Calculated properties

r²SCAN predicts that a titanium dopant on a molybdenum site in wolframite-type MgMoO4 (P2/c, No. 13) (site fraction 1/4) has a net spin moment of the cell of 2 μB and a largest spin moment on one atom of 0.771 μB. PBEsol gives the (100) surface of GdCuGa3 (I4mm) (4.1 Å film) a surface energy of 1.25 J/m². HSE06 gives an indium dopant on a strontium site (10-fold site) in palmierite-type Sr3V2O8 (site fraction 1/6) a calculated gap between filled and empty levels of 0.000 eV. r²SCAN gives InGaPSb (P3m1, No. 156) a lattice constant a of 4.225 Å, a lattice constant c of 7.091 Å, a density of 5.110 g/cm³, a mean distance to the nearest neighbour of 2.565 Å and a shortest distance between two atoms of 2.526 Å.